Calculations on Cu2O6RuZr [P1, triclinic] with DFT-r2SCAN yield a calculated density of 6.09 g/cm^3, a ΔE vs. competing phases of 146 meV atom⁻¹ and a cohesive energy of 5.32 eV per atom.
Calculations on K8SrCaW4ReO20(AsO4) [P1] with DFT-r2SCAN yield a calculated density of 4.01 g/cm^3, a ΔE vs. competing phases of 34 meV atom⁻¹ and a cohesive energy of 5.38 eV per atom.
With DFT-r2SCAN, we obtain for CrMn3NaSe5 [Ama2, orthorhombic] a calculated density of 5.26 g/cm^3, a ΔE vs. competing phases of 59 meV atom⁻¹ and a cohesive energy of 3.64 eV per atom.
With r2SCAN+rVV10, we obtain for BiFr3KPt2Sb3 [P21/m, monoclinic] a calculated density of 7.25 g/cm^3 and a ΔE vs. competing phases of 5 meV atom⁻¹.
Calculations on YFeAsO6 [P42/mmc] with r2SCAN+U+rVV10 yield a calculated density of 5.04 g/cm^3, a ΔE vs. competing phases of 360 meV atom⁻¹ and an electronic DOS g(E_F) of 0.44 per eV per atom.
Calculations on Sc2SnTe5 [Cm, monoclinic] (spin polarisation off) with r2SCAN+rVV10 yield a calculated density of 5.70 g/cm^3, a cohesive energy of 4.01 eV per atom and an electronic DOS g(E_F) of 0.144 per eV per atom.
With r2SCAN+rVV10, we obtain for HfO(CO3) [P-62m] a calculated density of 5.13 g/cm^3, a ΔE vs. competing phases of 135 meV atom⁻¹ and a cohesive energy of 6.79 eV per atom.
Calculations on Ta2NO7 [P-1] with r2SCAN+rVV10 yield a calculated density of 6.09 g/cm^3, a ΔE vs. competing phases of 38 meV atom⁻¹ and a cohesive energy of 6.37 eV per atom.
With DFT-r2SCAN, we obtain for Fe5Pd [P4/mmm] a calculated density of 8.63 g/cm^3, a ΔE vs. competing phases of 13 meV atom⁻¹, a cohesive energy of 4.60 eV per atom and an electronic DOS g(E_F) of 0.70 per eV per atom.
With r2SCAN+rVV10, we obtain for Hf2NPSe [R3m, rhombohedral] a calculated density of 8.91 g/cm^3, a ΔE vs. competing phases of 145 meV atom⁻¹, a cohesive energy of 6.39 eV per atom and an electronic DOS g(E_F) of 0.22 per eV per atom.
With DFT-r2SCAN, we obtain for GeInO [P2/m, monoclinic] a calculated density of 5.89 g/cm^3, a ΔE vs. competing phases of 97 meV atom⁻¹ and a cohesive energy of 3.97 eV per atom.
With DFT-r2SCAN, we obtain for Sc2Ag3Ge3 [Amm2] a calculated density of 7.18 g/cm^3, a ΔE vs. competing phases of 98 meV atom⁻¹, a cohesive energy of 3.89 eV per atom and an electronic DOS g(E_F) of 0.43 per eV per atom.
With r2SCAN+rVV10, we obtain for Hg2PdSn [Cmce, orthorhombic] a calculated density of 11.77 g/cm^3, a ΔE vs. competing phases of 160 meV atom⁻¹, a cohesive energy of 2.46 eV per atom and an electronic DOS g(E_F) of 0.43 per eV per atom.
With r2SCAN+rVV10, we obtain for BiFO6P2 [P-1, triclinic] a calculated density of 5.00 g/cm^3, a ΔE vs. competing phases of -3 meV atom⁻¹ and a cohesive energy of 5.03 eV per atom.
Calculations on AuCuGe [I-4m2, tetragonal] with DFT-r2SCAN yield a calculated density of 10.63 g/cm^3, a ΔE vs. competing phases of 20 meV atom⁻¹, a cohesive energy of 3.75 eV per atom and an electronic DOS g(E_F) of 0.22 per eV per atom.
In the lab, NiSi (Pnma) shows a density of 5.92 g/cm³. With DFT-r2SCAN, we obtain for epsilon-FeSi-type nickel monosilicide (spin polarisation off) a calculated density of 6.48 g/cm^3, a cohesive energy of 5.03 eV per atom and an electronic DOS g(E_F) of 0.305 per eV per atom.